First-principles data

NiLuSi in Pnma, no. 62 by r2SCAN → cell volume per atom 15.9 Å³ per atom
Zn-ZIF with CN at the 2-position and H at the 4- and 5-positions of the linker by our DFT code (PBE-D4) → bulk modulus under hydrostatic strain 6.49 GPa, static dielectric constant 2.62, largest cavity diameter 9.75 Å
Sc₂CCl₂ in R3̄m, no. 166 by optB86b-vdW → net magnetization 0.00 μ_B/atom
Al₂ScYO₆ in P2₁/m, no. 11 by r2SCAN → net magnetization 0.00 μ_B/atom
Ga₅NiMg in P4/mmm, no. 123 by r2SCAN → net magnetization 0.00 μ_B/atom
TiN on 2.2 nm HfO2 and 0.7 nm SiO2, cap plane with 3 Sc, second plane with 2 O by PBEsol → ideal work of separation 3.54 J/m²
TaK₃S₄ in Pnma, no. 62 by r2SCAN+rVV10 → ΔE_f -1.48 eV per atom
Pd₂LaSi₂ in I4/mmm, no. 139 by r2SCAN → mass per unit volume 7.41 g/cm3, ΔE vs. competing phases -44 meV/atom, cohesion energy 5.25 eV per atom, N(E_F) 0.46 per eV per atom
ThNi2 in I4/mmm by PBE → ΔE_f -0.46 eV per atom
Zr₂InCBi in R3m, no. 160, (0001) surface by PET-MAD → transition-state energy E_TS for dissociative adsorption of H₂ (ML force field for both relaxation and energies) 0.67 eV, E_ads(dissociated H₂, adjacent fragments, MLIP//MLIP) 0.14 eV
BP, doped with 10^19.3 cm⁻³ Be, grown at 1100 °C with anion share 1 by VASP (PBEsol with hybrid band edges) (remark: in holes, at the solubility limit) → doping limit in cm⁻³ (log10) 18.03
NaLaBe4N4 in P4/mcc by r2SCAN → cell volume per atom 11.2 Å³ per atom
Sr2PO3N in C2/m by r2SCAN → cell volume per atom 13.8 Å³ per atom
Ba2SiSe4 in P21/m, As on Se's site by r2SCAN, against HSE06's band edges → position of the defect's donor level below E_CBM 2.60 eV, height of the impurity acceptor level above the valence-band edge 1.22 eV, depth of the deepest CTL from the closest band edge 1.22 eV
GaAs, doped with 10^16.95 cm⁻³ Be, grown at 750 °C with anion share 0.4 by VASP (PBEsol with hybrid band edges) → log₁₀ of the valence-band hole concentration in cm⁻³ 16.93, decimal logarithm of the compensation charge density in cm⁻³ 12.95, log10 dopant solubility [cm^-3] 19.75, supersaturation expressed as a chemical potential difference -1.14 eV
diamond (C) doped with boron to 10^20.15 cm⁻³ at a growth temperature of 1700 °C by HSE (25% exact exchange, 33% in cubic BN) defect energies in mass action (remark: an upper limit) → decimal logarithm of the compensation charge density in cm⁻³ 12